Calculated properties

When the neutral Li$_\text{i}$ defect in hexagonal diamond Si (48-atom cell, from the pure elements) is calculated with vdW-DF-cx (remark: doubtful: it includes the strain energy of another functional's geometry), the energy of formation is 0.35 eV. We ran r²SCAN on SiGe [Ama2] and found that its cell volume per atom is 21.3 Å^3/atom. We ran r²SCAN on Cd$_{2}$SSe [R3m] and found that its calculated widest DOS gap near the Fermi level E$_{F}$ is 1.080 eV and its calculated energy of the lowest unoccupied state relative to the highest occupied state is 1.080 eV. When P substituting for N (site 2 of 6) in Ga7AlN8 [Cm] (1 in 24) is calculated with r²SCAN, the lattice parameter along the a axis is 10.42 Å, the b-axis length is 6.401 Å, the lattice constant c is 7.605 Å, the average of the 4 shortest interatomic distances from the doping site is 2.210 Å and the relative change in mean atomic volume is 2.679 %. When the neutral V$_\text{O}$ defect (site 2 of 2) in SiO$_{2}$ [P6$_{3}$22] (36-atom cell) is calculated with PBEsol+D3(BJ), the calculated widest DOS gap near the Fermi level E$_{F}$ is 5.857 eV and the calculated energy of the lowest unoccupied state relative to the highest occupied state is 5.857 eV. When undoped SiO2 (quartz, P3121) is measured, the band gap is 9.0 eV (approximate). We ran GGA-PBEsol on the (11$\bar{2}$0) surface of Si$_{2}$CGe [R3m] (6.9 Å film) and found that its work function φ is 4.51 eV. When Hf$_{3}$Sn$_{3}$S$_{6}$Te$_{5}$Se [P31m] is calculated with PBE+D3(BJ), the density is 6.435 g/cm3, the average distance from each atom to its closest neighbor is 2.673 Å, the lattice parameter along the a axis is 6.575 Å, the lattice constant c is 12.41 Å, the average bond length from Se to its 3 closest atoms is 2.693 Å and the average bond length from Te to its 3 closest atoms is 2.890 Å. When Al$_{3}$Ni$_{2}$Fe [P$\bar{3}$m1] is calculated with GGA-PBEsol, the density of electronic states g(E) within roughly 0.4 eV on either side of the Fermi level is 0.614 states/eV per atom, the G$_{VRH}$ is 57.66 GPa, the polycrystalline Young's modulus (Hill) is 156.2 GPa, the highest Gamma-point phonon wavenumber of the calculated cell is 358.1 cm⁻¹, the direction-averaged Drude plasma frequency is 4.525 eV and the intraband plasma frequency ω$_{p}$ (E ∥ ab) is 4.603 eV. We ran PBE+D3(BJ) on a sheet of ZrCl [R-3m] (2 layers) and found that its energy of cleavage is 0.33 J m-2. We ran LAK on the neutral V$_\text{Si}$ defect (next to 4 Si) in Si$_{4}$Ge$_{3}$Sn [P3m1] (32-atom cell, from the pure elements) (remark: doubtful: it includes the strain energy of another functional's geometry) and found that its energy of formation is 2.81 eV. We ran rVV10 on VWSe$_{2}$Te$_{2}$ [P$\bar{6}$m2] and found that its density of electronic states g(E) within roughly 0.4 eV on either side of the Fermi level is 0.314 states/eV per atom, its spin polarisation near the Fermi level is -25.16 % and its maximum local spin moment is 0.875 μB. We ran r²SCAN on Na9SbP2 [Immm] and found that its conduction-band effective mass is 0.13 m₀. We ran r²SCAN on the Hf$_\text{Ca}$ defect in Pd$_{2}$CaGe$_{2}$ [I4/mmm] (1 in 5) and found that its substitutional energy is 1.59 eV. We ran MACE-MPA-0 (machine-learned potential) on Sn5PbCd2Se2Te6 [Fmmm] and found that its E$_{form}$ is -0.35 eV atom⁻¹. When a neutral P interstitial in Al3PAs2 [Cm] (36-atom cell, from the pure elements) is calculated with PET-OMat-S (machine-learned potential), the energy of formation is 2.90 eV. When the (11$\bar{2}$0) surface of HgSiN$_{2}$ [P3m1] (4.7 Å film) is calculated with LDA (remark: doubtful: the cells may differ in a second way, such as a distortion that only some of them made, so their differences needn't come from the stated change), the ionization potential is 5.81 eV.